formula & space group & method & result \\
\hline
Li2 Mg5 N4 & I-42m, No. 121 & hybrid DFT (HSE06) & calculated min. direct gap 3.17 eV \\
Be4ThN4 & I422 & DFT (r2SCAN) & net magnetization 0.00 Bohr magnetons per atom \\
lithium monoarsenide & P3$_{2}$21, No. 154 & DFT (r2SCAN) & formation energy -0.49 eV/atom \\
MoFeP & P4/nmm & DFT (r2SCAN) & mass density 8.30 g/cc; energy relative to competing phases 114 meV per atom; atomization energy per atom 4.92 eV/atom; total density of states (TDOS) at E$_{F}$ 0.43 per eV per atom \\
trirutile Ta$_{2}$VO$_{6}$ & - & r2SCAN+U & incompressibility 206 GPa \\
Al2 F6 K1 O6 Rb1 Ta2 & Imm2, No. 44 & DFT (r2SCAN) & average volume per atom 14.5 Å3/atom \\
β-nickel oxalate & - & r2SCAN+U & mass density 3.54 g/cc; energy relative to competing phases 88 meV per atom \\
Ba2Ca2LaFe5O13 & Ima2 & r2SCAN+U & formation energy -2.51 eV/atom \\